DFT results

With r2SCAN+D3(BJ), we obtain for C12H10N2Te2 (P1) (remark: doubtful: the cell isn't fully relaxed) a formation energy per atom of 0.05 eV/atom.
Calculations on Ba5Se4Te (I4/m) with GW (G₀W₀@r2SCAN) yield a calculated direct band gap of 3.339 eV.
Calculations on HfFe₂Ge (Fm3̄m, #225) with mBJ (remark: doubtful) yield an effective mass of electrons of 1.55 m_e.
With DFT-PBEsol, we obtain for Ti₃WN₆ (Cmc2₁, #36) an effective mass of electrons of 1.13 m_e.